Calculated properties

crystal & symmetry & case & method & remark & result \\
\hline
Mg2HgZn2S5 & I-4m2 & at 1.5 GPa & DFT-PBEsol & - & static dielectric constant ε$_{0}$ 9.8 \\
YScP2 & P4/mmm & - & DFT-PBEsol & - & Hill-averaged shear modulus G$_{H}$ 63.63 GPa; Young's modulus E in the Hill approximation 156.3 GPa; largest normal-mode wavenumber at the simulation cell's Brillouin-zone center 338.1 cm-1; mixing enthalpy with respect to Fm-3m ScP and Fm-3m YP 51.72 meV per atom; Poisson's ratio (Voigt–Reuss–Hill average) 0.228; longitudinal wave speed c$_{L}$ in a polycrystal 6.689 km/s \\
Na$_{3}$TaSe$_{3}$S & Cm & - & DFT-PBEsol & - & lowest zone-centre optic mode frequency (negative when imaginary) 29.87 cm-1 \\
ordered In$_{0.2}$Ga$_{0.8}$N & I-4 & - & DFT-PBEsol & - & v$_{t}$ (polycrystal) 3.798 km/s; Debye temperature (elastic) 548.6 K \\
Al$_{3}$P$_{2}$As & C2/m & - & PET-OMAD-S (machine-learned potential) & doubtful & Tr(κ$_{L}$)/3 at 300 K 21.06 W/(m·K); orientation-averaged phonon thermal conductivity at 300 K for isotopically pure material 21.06 W/(m·K) \\
Ga$_{5}$AlAs$_{4}$N$_{2}$ & P3m1 & - & DFT-r2SCAN & - & formation energy from the elements -0.26 eV per atom \\
MgSnGe$_{2}$O$_{4}$ & I4mm & - & r²SCAN+rVV10 & - & crystal density 4.870 g/cc; mean nearest-neighbor separation 2.014 Å; cell length a 5.215 Å; cell length c 8.833 Å; mean Sn–neighbor distance (4 nearest neighbors) 2.181 Å; mean Ge–neighbor distance (4 nearest neighbors) 2.068 Å \\
HfSi$_{3}$C$_{4}$ & P-4m2 & at the lattice parameters of TiSi$_{3}$C$_{4}$ & DFT-r2SCAN & doubtful & static dielectric constant ε$_{0}$ 12.6 \\